DFT results

| Compound | Symmetry | Method | Poisson's ratio (Voigt–Reuss–Hill average) | Aggregate compressional wave velocity VP [km/s] | Aggregate shear-wave velocity VS [km/s] | θD^el [K] |
|---|---|---|---|---|---|---|
| TaNbSi | P3m1, No. 156 | GGA-PBE | 0.389 | 4.745 | 2.022 | 260.9 |
| ordered Ba0.5Ca0.5TiO3 | Fm-3m, No. 225 | GGA-PBEsol | 0.241 | 8.142 | 4.755 | 684.9 |